* Ba2Cu4SnGe3 [P-4m2], neutral Cu-on-Ge antisite (4-fold site), 30-atom cell, from the pure elements: GGA-PBEsol (remark: doubtful: it relaxed to a cell whose proportions differ from the given one's by over 8%) formation enthalpy 0.8 eV
* Au3 Cu5 Sn8 [P3̄m1, No. 164], neutral hydrogen at an interstitial site (Hᵢ), 48-atom simulation cell, with respect to the elemental phases: r2SCAN+D3(BJ) (remark: doubtful: it includes the strain energy of another functional's geometry) formation enthalpy 0.9 eV